Within DFT (r2SCAN), BaBi₂O₄ [C2/m, monoclinic] is found to have an electronic part of the relative permittivity at the r²SCAN level of 4.69. Within DFT (r2SCAN), LiAlTiO₄ [Imma, orthorhombic] is found to have an electronic part of the relative permittivity at the r²SCAN level of 3.93. sillimanite (Al2SiO5) [Pnma] was studied in DFT (r2SCAN), where its electronic part of the relative permittivity at the r²SCAN level equals 2.74. Within DFT (r2SCAN), wurtzite-derived cadmium germanium nitride is found to have an electronic part of the relative permittivity at the r²SCAN level of 6.10.